First-principles data

| Crystal | Space group | Case | Functional | Average DOS within approximately ±0.4 eV of the Fermi level [states/eV per atom] |
|---|---|---|---|---|
| Cr2VW | P4/mmm | Mo-on-W substitution (Mo_W), 1 in 8 | DFT-r2SCAN | 0.597 |
| AlGaHf4N2 | P-6m2 | neutral Ga on the Al site (Ga_Al), 32-atom cell | r2SCAN-L | 0.325 |